[HSE06 on r2SCAN geometries] amorphous InGaZnO₄ quenched at 3 K/ps, O atom (bonded to 4 In; 2.65 Å from the defect) at an O vacancy with one H 3.6 Å away (charge -1; as H on metal; the missing O was bonded to 2 In and 1 Zn; the metals nearest to the vacant site are Zn at 1.4 Å, Ga at 1.5 Å, In at 2.4 Å, Zn at 2.9 Å and Zn at 3.5 Å) (remark: such values missed their lab check; a learned potential made the glass; metals trap two of the electrons, and in HSE06 such forms are almost never as stable as charge +1): ¹⁷O quadrupolar coupling constant C_Q = -2.41 MHz
[r2SCAN] a-In-Ga-O (cation ratio In:Ga = 1:5), O atom (bonded to 3 Ga at 1.88 to 1.94 Å), quenched structure 7, no defects (remark: such values missed their lab check; a learned potential made the glass): ¹⁷O quadrupolar coupling constant C_Q = 4.85 MHz, ηQ = 0.20
[HSE06 on r2SCAN geometries] a-In-Ga-O (cation ratio In:Ga = 1:1), O atom (bonded to 3 In at 2.03 to 2.10 Å), quenched structure 7, no defects (remark: such values missed their lab check; a learned potential made the glass): ¹⁷O quadrupolar coupling constant C_Q = 5.01 MHz
[HSE06 on r2SCAN geometries] amorphous In-Ga-Zn-O (In:Ga:Zn = 2:3:1), O atom (bonded to 2 In and 1 Ga at 1.80 to 2.21 Å), quenched structure 6, no defects (remark: such values missed their lab check; a learned potential made the glass): ¹⁷O quadrupolar coupling constant C_Q = 5.36 MHz
[HSE06 on r2SCAN geometries] a-In-Zn-O (cation ratio In:Zn = 1:5), O atom (bonded to 1 In and 3 Zn; 4.00 Å from the defect) at interstitial H (charge +1; as a hydroxyl; nearest metals Zn at 2.2 Å, Zn at 2.3 Å, Zn at 2.5 Å, Zn at 2.8 Å and Zn at 2.9 Å) (remark: such values missed their lab check; a learned potential made the glass): ¹⁷O quadrupolar coupling constant C_Q = 3.45 MHz
[r2SCAN] amorphous In-Ga-Zn-O (In:Ga:Zn = 3:2:1), O atom (bonded to 3 In and 1 Zn; 2.85 Å from the defect) at an O vacancy (charge +2; the missing O was bonded to 1 In, 1 Ga and 1 Zn; nearest metals In at 2.2 Å, Ga at 2.5 Å, Zn at 2.7 Å, Zn at 2.7 Å and In at 3.5 Å) (remark: such values missed their lab check; a learned potential made the glass): ¹⁷O quadrupolar coupling constant C_Q = 3.21 MHz, ηQ = 0.16
[LAK on r2SCAN geometries] amorphous In-Ga-Zn-O (In:Ga:Zn = 4:1:1), O atom (bonded to 3 In and 1 Zn; 2.56 Å from the defect) at an O vacancy with one H 4.1 Å away (charge -1; as H on metal; the missing O was bonded to 3 In and 1 Ga; the metals nearest to the vacant site are In at 1.6 Å, In at 1.7 Å, In at 2.5 Å, In at 3.3 Å and In at 3.4 Å) (remark: such values missed their lab check; a learned potential made the glass; it may ionize in a larger cell; metals trap two of the electrons, and in HSE06 such forms are almost never as stable as charge +1): ¹⁷O quadrupolar coupling constant C_Q = -4.04 MHz
[HSE06 on r2SCAN geometries] amorphous In-Ga-Zn oxide (In:Ga:Zn = 5:1:3), O atom (neighbours Zn at 1.91 Å (which has 4 O), Zn at 1.93 Å (4 O), In at 2.12 Å (4 O); 2.85 Å from the defect) at an O vacancy holding two H (charge 0; as two H on metals; the missing O was bonded to 2 In, 1 Ga and 1 Zn; nearest metals Zn at 2.1 Å, Ga at 2.1 Å, In at 2.2 Å, In at 2.3 Å and In at 3.4 Å) (remark: such values missed their lab check; a learned potential made the glass): ¹⁷O quadrupolar coupling constant C_Q = 4.64 MHz, ηQ = 0.24
[HSE06 on r2SCAN geometries] amorphous In-Ga-Zn oxide (In:Ga:Zn = 1:4:1), O atom (bonded to 1 In, 2 Ga and 1 Zn; 3.06 Å from the defect) at interstitial H (charge +1; as a hydroxyl; nearest metals Ga at 2.4 Å, Ga at 2.4 Å, Zn at 2.4 Å, Ga at 2.8 Å and Zn at 3.1 Å) (remark: such values missed their lab check; a learned potential made the glass): ¹⁷O quadrupolar coupling constant C_Q = 2.54 MHz
[HSE06 on r2SCAN geometries] amorphous In-Ga-Zn-O (In:Ga:Zn = 1:1:2), O atom (bonded to 2 In and 2 Zn; 3.22 Å from the defect) at an O vacancy (charge +2; the missing O was bonded to 2 In and 2 Zn; nearest metals Zn at 2.3 Å, In at 2.3 Å, In at 2.3 Å, Zn at 2.8 Å and Zn at 3.2 Å) (remark: such values missed their lab check; a learned potential made the glass): ¹⁷O quadrupolar coupling constant C_Q = 1.90 MHz
[HSE06 on r2SCAN geometries] amorphous In-Ga-Zn-O (In:Ga:Zn = 2:1:2), O atom (bonded to 3 In and 1 Ga; 3.45 Å from the defect) at interstitial H (charge +1; as a hydroxyl; nearest metals In at 2.5 Å, In at 2.5 Å, In at 2.7 Å, Zn at 3.0 Å and In at 3.3 Å) (remark: such values missed their lab check; a learned potential made the glass): ¹⁷O quadrupolar coupling constant C_Q = 1.36 MHz
[LAK on r2SCAN geometries] amorphous In-Ga-Zn oxide (In:Ga:Zn = 2:1:3), O atom (bonded to 1 In and 4 Zn; 2.88 Å from the defect) at interstitial H (charge +1; as a hydroxyl; nearest metals In at 2.5 Å, In at 2.6 Å, Ga at 2.6 Å, Zn at 2.7 Å and In at 2.7 Å) (remark: such values missed their lab check; a learned potential made the glass): ¹⁷O quadrupolar coupling constant C_Q = -1.41 MHz